[r2SCAN] gallium zinc oxide (amorphous, 2 Ga per 1 Zn), O atom (neighbours Ga at 1.88 Å (which has 4 O), Ga at 1.89 Å (3 O), Ga at 1.92 Å (4 O); 3.13 Å from the defect) at an O vacancy (charge +1; the missing O was bonded to 3 Ga; nearest metals Ga at 1.8 Å, Ga at 1.8 Å, Ga at 2.6 Å, Ga at 3.5 Å and Ga at 3.5 Å) (remark: not checked against measurements; a learned potential made the glass; this form is never the stable one in HSE06): ¹⁷O Fermi contact term = -58.2 MHz, ¹⁷O hyperfine coupling Axx (smallest-magnitude principal value) = -46.1 MHz, ¹⁷O HFC tensor principal value of intermediate magnitude = -46.6 MHz, ¹⁷O hyperfine principal value (largest in magnitude) = -81.9 MHz
[RPBE//r2SCAN+rVV10] Ru(0001) (clean surface), reaction NiCp2 → C10H9Ni* + H* (by C-H scission; NiCp2 = bis(cyclopentadienyl)nickel), A = 1.01 nm² per cell (remark: not checked against measurements): reaction energy to the adsorbed products relative to the separated reactants (annealed surface) = -1.16 eV
[PBE0-D3(BJ)//ωB97X-D3(BJ)] the gas-phase dissociative ionization e⁻ + BOF2 → BOF⁺ + F + 2 e⁻ (remark: not checked against measurements): thermochemical onset at 0 K = 16.11 eV
[PBE0-D3(BJ)//ωB97X-D3(BJ)] gas-phase dissociative electron attachment e⁻ + Hf(NH2)2(NMe2)2 → Hf(NH2)(NMe2)2 + NH2⁻ (remark: not checked against measurements): thermochemical onset at 0 K = 3.88 eV
[PBEsol + Boltzmann transport with a constant mean free path] cubic Sc4Ir7Si6 (space group Im-3m), at the r2SCAN equilibrium geometry (remark: the same calculation in r2SCAN missed its lab check; the mean Hall coefficient's sign depends on the scattering that is assumed): ordinary low-field Hall coefficient RH at 295 K (negative for electrons) = 1.96 ×10⁻¹⁰ m³/C
[HSE06-D3(BJ)//r2SCAN+rVV10] amorphous HfO2 with 6.7 F per nm², reaction Hf* + 4 F* + 4 HCl(g) → Hf vacancy + HfCl4(g) + 4 HF(g) at a top Hf atom (originally bonded to 5 F and 1 O), 1.19 nm² cell (remark: r2SCAN+rVV10 missed its lab check on which materials etch; one patch of a glass that a learned potential made; the surface is metastable, as it has a lower form): overall reaction energy, normalised to the number of atoms removed = 4.47 eV
[r2SCAN+rVV10] Cu(111) (clean surface), reaction Ru(tmm)(CO)3 → Ru(tmm)(CO)2* + CO* (Ru(tmm)(CO)3 = tricarbonyl(trimethylenemethane)ruthenium) at a full inhibitor layer of 1,3-dimethylimidazol-2-ylidene (bound by IMe → C5H7N2* + ½ H2; 3.4 per nm²), A = 1.48 nm² per cell (remark: an unconfirmed saddle): r‡(Ru–C) for the reacting atoms = 2.96 Å, r‡(C–Cu) for the reacting atoms = 3.69 Å
[r2SCAN+rVV10] bilayer of WSSe (S-W-Se from the bottom) on WSe2 midway between AbA BaB and AbA CbC stacking, stacking notation starts at the bottom, capitals mark anions, common in-plane lattice imposed on the layers (remark: not checked against measurements): energy measured from that of the AbA BaB registry = 21.44 meV per unit cell, interlayer separation measured between the facing planes of atoms = 3.318 Å, electrostatic potential jump from the vacuum below to the vacuum above = 646.4 mV
[ωB97M-V//ωB97X-D3(BJ)] gaseous MoCpMe2, name: (cyclopentadienyl)dimethylmolybdenum (remark: a ground state's spin is unsure): multiplicity of the electronic ground state = 4
[r2SCAN+rVV10] cubic rocksalt (B1) GaN with 33.3% indium substitution on the cation sublattice, cell and ions relaxed to zero stress, single Ga32In16N48 SQS cell: ECN of Ga = 4.8, mean bond length at Ga sites = 2.071 Å, ECN of In = 5.8, mean bond length at In sites = 2.276 Å, ECN of N = 4.9, mean bond length at N sites = 2.126 Å
[r2SCAN] V_OH defect (one H inside an O vacancy) in a-In-Ga-Zn-O with In:Ga:Zn = 1:4:1, 0 charge state, H–Ga bond lengths 1.59 Å and 1.92 Å, shortest H···O distance 2.46 Å (remark: a learned potential made the glass): Bader charge of the hydrogen atom = -0.46 e
[r2SCAN+rVV10] clean amorphous InGaZnO4 surface, N atom (bonded to 2 C and Si, and to In of the surface) of intact adsorbed SiH3(NiPr2), at a coverage of 0.86/nm² (remark: one small patch, and a learned potential made the glass; partly dissociated, with a bond stretched by over 18%; at best metastable, as a reacted form is lower; a bond of the surface opens): minimum N–C bond length = 1.50 Å, maximum N–C bond length = 1.51 Å, d(N–Si) = 1.95 Å, adsorbate–substrate bond distance d(N–In) = 2.21 Å, vertical distance above the highest heavy atom of the adsorbate-free surface = 1.3 Å
[harmonic transition-state theory on RPBE//rev-vdW-DF2] surface reaction HCHO_ads → HCO_ads + H_ads on CoSi(100), Co/Si termination: log10 kf(200 °C) in s⁻¹ = 9.1, log10 kf(300 °C) in s⁻¹ = 9.8, log10 kf(400 °C) in s⁻¹ = 10.3, log10(k_rev/s⁻¹) at 300 °C, per site at unit coverages = 10.0, base-10 logarithm of the reactive sticking coefficient at 300 °C = -0.8
[LDA on rescaled PBEsol geometries] CoSi2, A step (close-packed, with a square microfacet) on the (111) surface, fluorite structure, unreconstructed, terrace ending in a whole Si-Co-Si layer, one layer high, from the vicinal (335) surface with terraces 11.9 Å wide, third lowest-energy edge termination in PBEsol at midway chemical potentials, whose least coordinated atom is Co with 4 neighbours, with 1 fewer Si atom per period than the crystal and its terraces would have (remark: the same calculation in r2SCAN+rVV10 missed its lab check): E_step per period (μ halfway between the pure-element limits) = 1625 meV, step energy per unit length at chemical potentials midway between the pure-element limits = 434.6 meV/Å, step energy per repeat unit under Co-rich conditions (Δμ_Co = 0 relative to elemental Co) = 1163 meV, step energy per repeat unit under Si-rich conditions (Δμ_Si = 0 relative to elemental Si) = 2086 meV
[PBEsol] Ti substituting for Ru at the Σ3 (111)[1-10] symmetric tilt grain boundary in CsCl-type RuAl, one solute atom per 0.62 nm² (remark: not checked against measurements; the fracture surfaces are metastable): Δ(2γ_int) per solute atom in the Rice-Wang model, solute at its most stable site on either fracture surface (negative = embrittling) = -2.17 eV
[HSE06-D3(BJ)//r2SCAN+rVV10] amorphous SiO2 with 4.1 OH per nm², reaction O-H* + AlEt3 → O-AlEt2* + C2H6 (AlEt3 = triethylaluminium) at a full inhibitor layer of (dimethylamino)trimethylsilane (bound by SiMe3(NMe2) + H* → SiC3H9* + C2H7N; 2.8 per nm²), 1.45 nm² cell (remark: not checked against measurements; one patch of a glass that a learned potential made; the slab has a lower form): ETS − E(separated reactants) = 1.03 eV, reaction barrier from the adsorbed state = 1.78 eV, inhibitor-induced shift in transition-state energy (inhibited minus uninhibited surface, each at its best site) = 2.04 eV, ΔE_rxn (separated reactants → adsorbed products) = -2.09 eV, reaction energy including product desorption, relative to the separated reactants = -1.94 eV
[HSE06] zinc atom replacing gallium in a free-standing GaS monolayer: equilibrium charge state at midgap = -1 e, most positive thermodynamically stable charge = 1 e, minimum stable charge state = -1 e
[DD-RSH-CAM] ZrSiO4 (space group I41/amd), Gd on Zr's site (remark: a lower state may be missing; a charge may not be stable; this method missed its lab check on levels): photoluminescence linewidth at 300 K for recombination of a conduction-band electron with the defect in charge state 0 = 0.84 eV
[r2SCAN] Ti at the coincidence interface of Cu(111) with bcc Ta(110), substituting on the most compressed Cu site, one solute atom per 0.78 nm², matched at 14:10 surface cells, rotated by 10.2°, Ta strained by 3.1% and -2.7% (remark: not checked against measurements; an idealized interface, with no sites tried inside the Ta): segregation energy relative to a substitutional site in bulk Cu (negative = favorable segregation) = -0.05 eV
[r2SCAN ΔSCF on r2SCAN+rVV10 geometries] clean (010)-oriented NiSi surface (Pnma convention, b shorter than a and c), surface Ni atom (bonded to 5 Si, and to Ta of the adsorbate; 0.2 Å below the adsorbate-free surface's top heavy atom) beside reacted TaCl5 (split into Cl3Ta (on Ni and Si) and 2 × Cl (on Si)), at a coverage of 0.89/nm² (remark: its lab check passed, but had no case like this; the thin slab distorts; the surface is metastable, as it has a lower form; other products may be lower): ΔBE(Ni 2p3/2) vs. the substrate peak = -0.13 eV, initial-state contribution to the substrate-referenced nickel 2p3/2 binding-energy shift = -0.15 eV, Ni 2p3/2 final-state shift vs. the substrate line = 0.02 eV
[r2SCAN] non-crystalline In–Ga–Zn oxide with [In]:[Ga]:[Zn] = 4:2:3, Zn atom (bonded to 5 O; 2.81 Å from the defect) at interstitial H (charge +1; as a hydroxyl; nearest metals Zn at 2.5 Å, Zn at 2.7 Å, Zn at 2.8 Å, In at 2.9 Å and Ga at 3.6 Å) (remark: not checked against measurements; a learned potential made the glass; without the cell's charged background, about 0.2 eV higher per unit of positive charge; with the core hole its sign may differ): Zn 1s binding energy shift in the initial-state approximation, relative to the Zn mean in the pristine film = -0.15 eV, initial-state chemical shift of the Zn 1s XPS binding energy from the same atom's defect-free value = 0.09 eV
[rev-vdW-DF2//r2SCAN+rVV10] H-terminated Si(100)-(2×1), one H per dimer atom, etch step (*Si)2(*SiH)SiH + HCl(g) → (*Si)(*SiH)SiHCl + *SiH (HCl breaking the Si-Si back bond), surface area of 1.18 nm² per cell (remark: not checked against measurements): ΔE_ads before reaction (negative if bound) = -0.17 eV, ΔE_rxn (separated reactants → product) = -0.19 eV
[r2SCAN+rVV10] Al2O3 glass, one H2O molecule, site of lowest insertion energy in one supercell, nearest atom of the unperturbed glass 1.59 Å from its center, tightest contact H–O 1.64 Å, thermal motion neglected (remark: a learned potential made the glass; bonds of the glass change; for the intact gas, which may also react with the glass): net molecular charge (Bader) = -0.07 e, longest molecular bond length = 1.011 Å, maximum host-atom displacement = 1.40 Å, strain energy of the glass network = 0.89 eV, strain energy remaining after removal of the gas = 0.13 eV
[HSE06-D3(BJ)//r2SCAN+rVV10] HfO2(-111) (monoclinic, fluorinated surface, 18.3 F/nm²), reaction Hf(OCH3)3* + F* → Hf vacancy + HfF(OCH3)3(g) at a top Hf atom (originally bonded to already come out onto the surface, 6.3 Å from its site, and has 6 F), with surface reconstruction, 1.31 nm² surface cell (remark: not checked against measurements; includes a rearrangement of the surface; the surface has many rebuilt forms, and lower ones may exist; the surface is metastable, as it has a lower form): energy required for desorption of the etch product = 3.45 eV